Computed values

When the (11-20) surface of Ga2AlAsSb2 (P3m1) (8.5 Å film) is calculated with SCAN, the E_vac − E_VBM is 4.94 eV. We ran PBEsol on CrSnO4 (Cmmm) and found that its volume per atom is 10.8 Å3/atom.